Simulation summary

Formula, Space group, System, Theory, Remark, Result
bixbyite indium oxide, Ia-3, "complex of a N-on-O substitution and a Zn-on-In substitution, defect charge +3, S = 1/2, In position (6 × O, d_avg = 2.19 Å), ~C1 point symmetry", PBEsol on HSE06 geometries, -, sum of In atomic spin populations 0.04 electrons; sum of N atomic spin populations 0.52 electrons; sum of O atomic spin populations 0.40 electrons; sum of Zn atomic spin populations 0.04 electrons
H abstraction from SiH4* forming SiH3* and H* on Ir(111) functionalized with 1.9 acac per nm², -, "1.61 nm² cell, acac: acetylacetonate", r2SCAN+rVV10//rev-vdW-DF2, "the same calculation in rev-vdW-DF2 missed its lab check on clean surfaces' barriers; a bond is so stretched that an adsorbate may be little more than its pieces; the path may rise further; only an estimate, as no saddle converged", activation energy of the reverse reaction from the separately adsorbed products 2.89 eV
α-cristobalite SiO2(101) with 4.9 single silanols per nm², -, "etch step (*O)2SiF2 + HCl(g) + NH3(g) → (*O)SiClF2 + *OH + NH3(g) (HCl breaking the Si-O back bond, with NH3 as the proton's relay; once the site has reacted with 1 HF), 1.63 nm² cell", r2SCAN+rVV10, not checked against measurements; a proton is already shared or passed in the adsorbed state, energy change on co-adsorbing the two unreacted molecules (negative means bound) -1.99 eV
m-hafnium oxide, -, "complex of a Nb-on-Hf substitution and a S-on-O substitution, charge 0, spin 1/2, on the O site with 3 Hf at a mean 2.08 Å, about C1 symmetry, nucleus: Hf with 6 O at 2.04 to 2.34 Å and 1 S at 2.38 Å, 4.41 Å from the atom with the most spin", DD-PBE0 on HSE06 geometries, hardly checked against measurements for such a metal; the isotropic part lacks core polarization, A_iso(¹⁷⁷Hf) 20.3 MHz; dipolar ¹⁷⁷Hf hyperfine coupling constant T (A∥ = a_iso + 2T) 1.28 MHz
bare Mo(110), -, "band of the in-plane vibration of H bonded to three Mo (the lower in wavenumber of 2 such; one mode per cell) at the reacting site before the step OMe* + H* → MeOH (earlier: MeOH dissociates at a bond to H), 1.1 nm² cell", rev-vdW-DF2, such values missed their lab check in r2SCAN+rVV10, ω_harm 773 cm^-1
heavily doped BP (F-43m) with 1.56% substitution of P by Si ([Si] = 6.7×10²⁰ cm⁻³), -, "neutral dopants in a periodic supercell, undoped r2SCAN lattice parameters, without SOC", r2SCAN meta-GGA, not checked against measurements, free holes per dopant 1
dissociation of adsorbed Si2Cl6 into 2 SiCl3* on Ni/Si-terminated NiSi(111) precovered with 2.6 PF3 nm⁻², -, slab cell with a surface area of 1.16 nm², harmonic transition-state theory on optB88-vdW//rev-vdW-DF2, "the same calculation in rev-vdW-DF2 missed its lab check on clean surfaces' barriers; only an estimate, as no saddle converged; may be too fast, as any rise to the separated fragments isn't counted; further bonds break past the saddle", "base-10 logarithm of the forward reaction rate constant in s⁻¹ at 200 °C -2.5; base-10 logarithm of the forward reaction rate constant in s⁻¹ at 300 °C 0.0; base-10 logarithm of the forward reaction rate constant in s⁻¹ at 400 °C 1.7; log10 of the probability of reaction per impinging gas molecule at 300 °C, provided the layer does not block it -11.5"
a free-standing (0001) film of 4 cation layers cut from hexagonal (P-3m1) La2O3, -, "indexed on a 3.9 × 3.9 × 6.1 Å cell, at -2% biaxial strain, bare", r2SCAN+rVV10, not checked against measurements, "interlayer spacing between cation layers 1 and 2 (numbered from the surface, averaged over both faces) 3.070 Å; interlayer spacing between cation layers 2 and 3 (numbered from the surface, averaged over both faces) 3.170 Å"